PET-OMat-S (machine-learned potential) gives ordered Ba₀.₅Sr₀.₅HBr₂ (P1) (P1 ordering, 67% unlike pairs) a cell volume per atom of 29.6 A^3/atom.
r2SCAN predicts that Hf1 Li1 Ni4 (F-43m) has a cell volume per atom of 12.5 A^3/atom.